crystal & space group & theory & reflectance (450 nm) [%] & reflectance (550 nm) [%] & reflectance (633 nm) [%] & reflectance (650 nm) [%] \\
\hline
monoclinic SrPdGa₁₁ & C2/m, monoclinic & r²SCAN & 77 & 77 & 78 & 78 \\
Ba4IrAu & I4/mcm & r²SCAN & 33 & 34 & 36 & 38 \\
orthorhombic AgIn₄Sn & Fddd, orthorhombic & r²SCAN & 85 & 85 & 86 & 86 \\
cubic Sc₂ZnIn & Fm-3m, cubic & r²SCAN & 48 & 53 & 55 & 56 \\